With DFT (PBE), we obtain for rhombohedral Mo6NiSe8 [R-3, #148] (remark: doubtful: it includes the strain energy of another functional's geometry) a ΔHf of -0.4 eV per atom.
With DFT (PBEsol), we obtain for tetragonal In2MnZrTe4 [I-42m, #121] a ΔHf of -0.3 eV per atom.
Calculations on orthorhombic Y2Sc3N5 [Immm, #71] with DFT (PBE) (remark: doubtful: it includes the strain energy of another functional's geometry) yield a ΔHf of -1.9 eV per atom.
With PBE+U, we obtain for monoclinic Li2WCo3O8 [Cc, #9] a ΔHf of -1.8 eV per atom.
With DFT (PBEsol), we obtain for monoclinic Tl5Ga3 [C2/m, #12] a ΔHf of 0.1 eV per atom.
With optB88-vdW, we obtain for HfCoB [P-62m] a ΔHf of -0.7 eV per atom.
Calculations on hexagonal Mn2PAs [P-6m2, #187] with SevenNet-l3i5 (machine-learned potential) yield a ΔHf of -0.4 eV per atom.
With PBEsol+D3(BJ), we obtain for hexagonal SrGa2 [P6/mmm, #191] a ΔHf of -0.5 eV per atom.
With DFT (r2SCAN), we obtain for monoclinic HgCd3S3Te [Cm, #8] a ΔHf of -0.6 eV per atom.
Calculations on rhombohedral SbInSe2Te [R3m, #160] with DFT (PBE) (remark: doubtful: it includes the strain energy of another functional's geometry) yield a ΔHf of -0.3 eV per atom.
With DFT (PBE), we obtain for Ga2ScInN4 [R3m] a ΔHf of -0.4 eV per atom.
Calculations on HfZrSi3 [Cc] with PET-OMat-S (machine-learned potential) yield a ΔHf of -0.6 eV per atom.
With DFT (PBEsol), we obtain for VNi3Si8 [Cmmm] a ΔHf of -0.3 eV per atom.
When Cu2O (cubic, Pn-3m) is measured, the formation enthalpy is -0.5825 eV/atom. With DFT (r2SCAN), we obtain for orthorhombic Cu2O [Cmcm, #63] a ΔHf of -0.4 eV per atom.
With r²SCAN+rVV10, we obtain for ZrAlB4 [Pmmm] (remark: doubtful: it includes the strain energy of another functional's geometry) a ΔHf of -0.5 eV per atom.
With rev-vdW-DF2, we obtain for trigonal VPtSe2Te2 [P3m1, #156] a ΔHf of -0.4 eV per atom.
Calculations on W4Ti [R-3m] with LAK (remark: doubtful: it includes the strain energy of another functional's geometry) yield a ΔHf of 0.0 eV per atom.
Calculations on a sheet of NbW2S3Se3 with PET-OMat-S (machine-learned potential) yield a ΔHf of -0.8 eV per atom.
With SevenNet-l3i5 (machine-learned potential), we obtain for orthorhombic Ag2SiO3 [Cmcm, #63] a ΔHf of -1.4 eV per atom.
Measurements on NbN (phase not stated) find a formation enthalpy of -237.42 kJ/mol, or -1.2304 eV/atom (298 K). Calculations on delta-NbN with DFT (PBEsol) yield a ΔHf of -1.2 eV per atom.
With rev-vdW-DF2, we obtain for Ge2TeSe [Pmc21] a ΔHf of -0.2 eV per atom.
Measurements on HfSi (Pnma) find a formation enthalpy of -34 kcal/mol (298 K, listed as formation energy). Calculations on orthorhombic HfSi [Cmmm, #65] with DFT (r2SCAN) yield a ΔHf of -0.4 eV per atom.
Calculations on HgMg2S3 [P63mc] with DFT (PBE) yield a ΔHf of -1.0 eV per atom.
With DFT (PBE), we obtain for orthorhombic Sn2Si5Ge7 [Imm2, #44] (Imm2 ordering, 29% unlike pairs) (remark: doubtful: it includes the strain energy of another functional's geometry) a ΔHf of 0.1 eV per atom.
Calculations on tetragonal Mg2GeZnO4 [P4/mmm, #123] with DFT (LDA) (remark: doubtful: it includes the strain energy of another functional's geometry) yield a ΔHf of -2.1 eV per atom.
Calculations on trigonal InAl2P3 [P3m1, #156] with PET-OMat-S (machine-learned potential) (remark: doubtful: it includes the strain energy of another functional's geometry) yield a ΔHf of 0.1 eV per atom.
With DFT (LDA), we obtain for rhombohedral Ru2CoPdSi8 [R-3m, #166] (remark: doubtful: it includes the strain energy of another functional's geometry) a ΔHf of -0.4 eV per atom.
With revPBE, we obtain for hexagonal Na2LiBiO4 [P-6m2, #187] a ΔHf of -1.0 eV per atom.
Calculations on a two-dimensional (2D) nanosheet of Zr2Se3S with DFT (LDA) yield a ΔHf of -1.4 eV per atom.
With DFT (PBE), we obtain for tetragonal TaCu [P4/nmm, #129] a ΔHf of 0.1 eV per atom.
With PBE+D3(BJ), we obtain for tetragonal Zn2CdHgTe4 [P-42m, #111] (remark: doubtful: it includes the strain energy of another functional's geometry) a ΔHf of -0.3 eV per atom.
With DFT (PBEsol), we obtain for tetragonal NaBa4Bi3O [I4/mcm, #140] a ΔHf of -1.3 eV per atom.